Calculated properties

* cubic copper (#225), adsorbed O* on the (100) facet, O adsorbed at the step and coordinated to 2 Cu in the edge row and 2 Cu in the terrace, on unreconstructed stepped (9 -1 1) with 11.4 Å terraces and steps parallel to [011], one O every 7.6 Å along the step: DFT-PBEsol (remark: not checked against measurements; sensitive to the k-mesh) ΔE vs. lowest-energy terrace site -0.01 eV